Simulation summary

| formula | system | method | equilibrium length of the product's newly created Al-Si bond [angstrom] | equilibrium length of the product's newly created Cl-Si bond [angstrom] |
|---|---|---|---|---|
| clean Si(100) with a buckled-dimer p(2×2) reconstruction | reaction AlCl3 → AlCl2* + Cl* (dissociative adsorption), calculated in a cell of 1.18 square nanometers | r2SCAN+rVV10 | 2.53 | 2.08 |